With r2SCAN+D3(BJ)-ATM, we obtain for a S substitutional on Se in Zr$_{2}$Se (P6$_{3}$/mmc, no. 194) (substitution level 1/8) a density of states within about 0.4 eV of the Fermi energy of 0.554 states/eV per atom.
With PBEsol, we obtain for a neutral V vacancy in UV2O6 (P-31m) (27-atom cell) (remark: doubtful) a density of states within about 0.4 eV of the Fermi energy of 0.801 states/eV per atom and a degree of spin polarisation around E$_{F}$ of 73.98 %.
With HSE12, we obtain for VCo$_{3}$ (Pm-3m, no. 221) a density of states within about 0.4 eV of the Fermi energy of 0.297 states/eV per atom.
Calculations on neutral antisite vanadium on the Ni sublattice in V$_{2}$NiCu (P4/mmm, no. 123) (36 atoms per supercell) with vdW-DF3-opt1 yield a density of states within about 0.4 eV of the Fermi energy of 1.103 states/eV per atom.
Calculations on Mg$_{2}$Pt$_{3}$Ga$_{2}$ (R-3m, no. 166) with HSE06 yield a density of states within about 0.4 eV of the Fermi energy of 0.191 states/eV per atom.
With HSE12s, we obtain for a Nb substitutional on vanadium (6-fold site) in V$_{7}$Ni$_{6}$ (R-3m, no. 166) (substitution level 1/28) a density of states within about 0.4 eV of the Fermi energy of 0.782 states/eV per atom.
Calculations on Mo$_{2}$As$_{2}$P (Imm2, no. 44) with r²SCAN yield a density of states within about 0.4 eV of the Fermi energy of 0.247 states/eV per atom and a ΔE$_{mix}$ vs. P-6m2 Mo$_{2}$P$_{3}$ and P-6m2 Mo$_{2}$As$_{3}$ of 30.97 meV atom⁻¹.
With BEEF-vdW, we obtain for NiSnSb (Pmn21) a density of states within about 0.4 eV of the Fermi energy of 0.409 states/eV per atom.